Ti₄NiIr (P4/mmm, no. 123) by r2SCAN -> intensity reflection coefficient at 450 nm 53 %, intensity reflection coefficient at 550 nm 59 %, intensity reflection coefficient at 633 nm 58 %, intensity reflection coefficient at 650 nm 57 %
Ni₂TiGe (P6₃/mmc, no. 194) by r2SCAN -> intensity reflection coefficient at 450 nm 55 %, intensity reflection coefficient at 550 nm 55 %, intensity reflection coefficient at 633 nm 51 %, intensity reflection coefficient at 650 nm 49 %
Ba₂CuAl (Amm2, no. 38) by r2SCAN -> intensity reflection coefficient at 450 nm 45 %, intensity reflection coefficient at 550 nm 52 %, intensity reflection coefficient at 633 nm 53 %, intensity reflection coefficient at 650 nm 52 %
YAuGe (P63mc) by r2SCAN -> intensity reflection coefficient at 450 nm 57 %, intensity reflection coefficient at 550 nm 64 %, intensity reflection coefficient at 633 nm 61 %, intensity reflection coefficient at 650 nm 60 %
Zr₃MoRh₂ (P4/mmm, no. 123) by r2SCAN -> intensity reflection coefficient at 450 nm 53 %, intensity reflection coefficient at 550 nm 55 %, intensity reflection coefficient at 633 nm 56 %, intensity reflection coefficient at 650 nm 56 %
MgRh4Se8 (F-43m) by r2SCAN -> intensity reflection coefficient at 450 nm 42 %, intensity reflection coefficient at 550 nm 43 %, intensity reflection coefficient at 633 nm 41 %, intensity reflection coefficient at 650 nm 40 %
ZrZn₂₂ (Fd3̄m, no. 227) by r2SCAN -> intensity reflection coefficient at 450 nm 72 %, intensity reflection coefficient at 550 nm 71 %, intensity reflection coefficient at 633 nm 72 %, intensity reflection coefficient at 650 nm 72 %
BaAgZnIn₂ (Imm2, no. 44) by r2SCAN -> intensity reflection coefficient at 450 nm 55 %, intensity reflection coefficient at 550 nm 60 %, intensity reflection coefficient at 633 nm 60 %, intensity reflection coefficient at 650 nm 59 %
YbCd₃O₄ (Cmmm, no. 65) by r2SCAN -> intensity reflection coefficient at 450 nm 11 %, intensity reflection coefficient at 550 nm 8 %, intensity reflection coefficient at 633 nm 6 %, intensity reflection coefficient at 650 nm 5 %
Mg8In2Bi (C2/m) by r2SCAN -> intensity reflection coefficient at 450 nm 81 %, intensity reflection coefficient at 550 nm 81 %, intensity reflection coefficient at 633 nm 80 %, intensity reflection coefficient at 650 nm 80 %
Ca₂ZnSn₃ (P6₃/mmc, no. 194) by r2SCAN -> intensity reflection coefficient at 450 nm 59 %, intensity reflection coefficient at 550 nm 59 %, intensity reflection coefficient at 633 nm 56 %, intensity reflection coefficient at 650 nm 54 %
Y5TiN6 (C2/m) by r2SCAN -> intensity reflection coefficient at 450 nm 29 %, intensity reflection coefficient at 550 nm 27 %, intensity reflection coefficient at 633 nm 20 %, intensity reflection coefficient at 650 nm 19 %
Ir₆InB₅ (C2/m, no. 12) by r2SCAN -> intensity reflection coefficient at 450 nm 47 %, intensity reflection coefficient at 550 nm 50 %, intensity reflection coefficient at 633 nm 51 %, intensity reflection coefficient at 650 nm 51 %
Pd₂Te (Pnma, no. 62) by r2SCAN -> intensity reflection coefficient at 450 nm 45 %, intensity reflection coefficient at 550 nm 48 %, intensity reflection coefficient at 633 nm 55 %, intensity reflection coefficient at 650 nm 57 %
ScFeP (P6̄2m, no. 189) by r2SCAN -> intensity reflection coefficient at 450 nm 46 %, intensity reflection coefficient at 550 nm 46 %, intensity reflection coefficient at 633 nm 48 %, intensity reflection coefficient at 650 nm 48 %
BiScTaO₆ (P4₂nm, no. 102) by r2SCAN -> intensity reflection coefficient at 450 nm 14 %, intensity reflection coefficient at 550 nm 19 %, intensity reflection coefficient at 633 nm 22 %, intensity reflection coefficient at 650 nm 22 %
YMg₂Pd₄Sn (R3̄m, no. 166) by r2SCAN -> intensity reflection coefficient at 450 nm 47 %, intensity reflection coefficient at 550 nm 46 %, intensity reflection coefficient at 633 nm 63 %, intensity reflection coefficient at 650 nm 64 %
Pt6CuAl (P4/mmm) by r2SCAN -> intensity reflection coefficient at 450 nm 60 %, intensity reflection coefficient at 550 nm 66 %, intensity reflection coefficient at 633 nm 64 %, intensity reflection coefficient at 650 nm 64 %
Mg₂Ni₂AgZn₅ (P4/mbm, no. 127) by r2SCAN -> intensity reflection coefficient at 450 nm 63 %, intensity reflection coefficient at 550 nm 58 %, intensity reflection coefficient at 633 nm 66 %, intensity reflection coefficient at 650 nm 68 %
Zr₂TiPdN (P4/mmm, no. 123) by r2SCAN -> intensity reflection coefficient at 450 nm 50 %, intensity reflection coefficient at 550 nm 48 %, intensity reflection coefficient at 633 nm 50 %, intensity reflection coefficient at 650 nm 51 %
NiCuSn (P42/mmc) by r2SCAN -> intensity reflection coefficient at 450 nm 46 %, intensity reflection coefficient at 550 nm 45 %, intensity reflection coefficient at 633 nm 44 %, intensity reflection coefficient at 650 nm 44 %
AcNiZn₂ (Cmcm, no. 63) by r2SCAN -> intensity reflection coefficient at 450 nm 59 %, intensity reflection coefficient at 550 nm 55 %, intensity reflection coefficient at 633 nm 58 %, intensity reflection coefficient at 650 nm 58 %
BaCa₂Al₂Ge₂ (Immm, no. 71) by r2SCAN -> intensity reflection coefficient at 450 nm 42 %, intensity reflection coefficient at 550 nm 41 %, intensity reflection coefficient at 633 nm 39 %, intensity reflection coefficient at 650 nm 39 %
Ba₂Au₅Ga₅ (Amm2, no. 38) by r2SCAN -> intensity reflection coefficient at 450 nm 57 %, intensity reflection coefficient at 550 nm 61 %, intensity reflection coefficient at 633 nm 59 %, intensity reflection coefficient at 650 nm 59 %